Simulation summary

Calculations on kesterite Cu$_{2}$ZnSnS$_{4}$ (pressure: 16 GPa) with PBEsol yield an electron effective mass of 0.11 m_e.
Calculations on BaZrHf$_{2}$O$_{7}$ in C2 (keeping the BaZrTi$_{2}$O$_{7}$ lattice) with PBEsol yield an electron effective mass of 0.49 m_e.
With HSE06, we obtain for MnF$_{2}$ in P4/nbm an electron effective mass of 0.50 m_e.
Calculations on C$_{3}$H$_{9}$ClSi in P2$_{1}$/m with rVV10 yield an electron effective mass of 0.53 m_e.
With SCAN, we obtain for CdTlN$_{3}$O$_{6}$ in R3 an electron effective mass of 2.27 m_e.
Calculations on InAl$_{4}$As$_{4}$Sb in I$\bar{4}$m2 with r2SCAN yield an electron effective mass of 0.14 m_e.
Calculations on CdHfN$_{2}$ in P3m1 with r2SCAN yield an electron effective mass of 0.23 m_e.
With PBEsol, we obtain for C6H12N4O8Ge in P-1 (remark: doubtful) an electron effective mass of 7.78 m_e.
Calculations on β-MgMoO$_{4}$ (uniaxially strained by +1.5% along [100]) with r2SCAN yield an electron effective mass of 3.32 m_e.
Calculations on Al$_{3}$Cu$_{3}$SeS$_{5}$ in P31m (keeping the Sc$_{3}$Cu$_{3}$SeS$_{5}$ lattice) with PBEsol yield an electron effective mass of 0.31 m_e.
With HSE06, we obtain for Nb2MoO8 in Cmm2 (at 2.5 GPa) an electron effective mass of 1.38 m_e.
Calculations on C7H8As2O2 in Cc with r2SCAN+rVV10 yield an electron effective mass of 0.76 m_e.
With PBEsol+D3, we obtain for ZnO in R3m an electron effective mass of 0.14 m_e. In experiments on ZnO (hexagonal (C6v), P63mc), the electron mass is 0.28 m_e (single crystal).
Calculations on Ca$_{2}$MnO$_{3}$ in Immm (uniaxially strained by +3.6% along [010]) with r2SCAN+rVV10 yield an electron effective mass of 1.03 m_e.
Calculations on GaAl$_{3}$BN$_{5}$ in R3m with r2SCAN yield an electron effective mass of 0.41 m_e.
Calculations on ordered Mg0.4Zn0.6Se0.2S0.2Te0.6 in C222_1 with PBEsol yield an electron effective mass of 0.14 m_e.
With SCAN+rVV10, we obtain for Cs3LuF6 in Fm-3m an electron effective mass of 0.46 m_e.
Calculations on HfTiPtS$_{6}$ in P3m1 with r2SCAN yield an electron effective mass of 0.94 m_e.
Calculations on 6H-SiC in P6$_{3}$mc ([11$\bar{2}$0]–[1$\bar{1}$00] shear strain: +5.4%) with PBEsol (remark: doubtful: the result may have an error that comes from the set-up or the analysis) yield an electron effective mass of 0.41 m_e. As measured, unstrained SiC (6H, P63mc) has an electron mass of 0.61 m_e.
Calculations on C$_{8}$H$_{4}$Cr$_{2}$S$_{8}$P$_{2}$ in Cmce with rVV10 yield an electron effective mass of 2.56 m_e.
With PBEsol, we obtain for In$_{6}$GaAlN$_{8}$ in P3m1 (under biaxial strain of +1.2% in the (0001) plane) an electron effective mass of 0.04 m_e.
Calculations on MgCd$_{2}$Sn$_{2}$O$_{5}$ in Cm with HISS yield an electron effective mass of 0.56 m_e.
With rev-vdW-DF2, we obtain for Sn$_{2}$Zr$_{2}$S$_{7}$Se in P3m1 an electron effective mass of 0.59 m_e.
Calculations on C$_{6}$H$_{6}$N$_{2}$O$_{2}$ in Pna2$_{1}$ with GLLB-SC yield an electron effective mass of 3.96 m_e.
Calculations on tetragonal CaTiO$_{3}$ (uniaxially strained by +1.5% along [110]) with PBEsol (remark: doubtful) yield an electron effective mass of 0.74 m_e.
Calculations on Cs2PdS2 in Immm with PBEsol (remark: doubtful) yield an electron effective mass of 1.09 m_e.
Calculations on MgIn2CdCl6 in R3 with r2SCAN yield an electron effective mass of 0.50 m_e.
With PBEsol, we obtain for Mg$_{8}$SeTe$_{7}$ in Pmm2 ([010] axis strained by +4.5%, remaining dimensions unchanged) an electron effective mass of 0.17 m_e.
Calculations on LaTaO4 in Pbca (+2.4% biaxial strain in the (001) plane, other dimensions held) with PBEsol yield an electron effective mass of 0.77 m_e.
With HSE06, we obtain for Rb2PtBrCl2I in Amm2 an electron effective mass of 0.67 m_e.
With mTASK, we obtain for CH$_{7}$P$_{7}$O$_{4}$ in Pc an electron effective mass of 3.29 m_e.
Calculations on In2S3 in R-3c (+1.5% uniaxial strain along [0001], other dimensions held) with r2SCAN yield an electron effective mass of 0.10 m_e.